Calculated properties

Compound; Space group; Functional; Remark; Highest polar longitudinal frequency [cm-1]
TiCoBi; F-43m; r²SCAN; -; 299
Fe2TiO5; C2/c; r²SCAN+U and HSE06; -; 793
HfGeSe3; Pnma; r²SCAN and r²SCAN+rVV10; -; 242
YAlTe3; Ama2; r²SCAN and r²SCAN+rVV10; -; 357
Ba3WO6; P-1; r²SCAN; -; 797
BiMg2VO6; Cmcm; r²SCAN; has imaginary modes; 983
beta-Li3TaO4; C2/c; r²SCAN; -; 831
LaYTi2O6; Pmc2_1; r²SCAN+U and HSE06; -; 688
Bi6SnSe10; R-3m; r²SCAN and r²SCAN+rVV10; -; 181
Y3VO5(OH)3; P2_1/m; r²SCAN+U and HSE06; -; 3762
CsGdSiS4; P212121; r²SCAN+rVV10 and HSE06; -; 587
V2Te2O7F2; P-1; r²SCAN+U+rVV10 and HSE06; -; 1028
Co(N2H5)2(SO4)2; P-1; r²SCAN+U+rVV10 and HSE06; -; 3462
TiV3O8; P1; r²SCAN+U and HSE06; -; 983
MgGa2GeN4; I-42m; r²SCAN; -; 787
Nd3CuSnS7; P6_3; r²SCAN; -; 394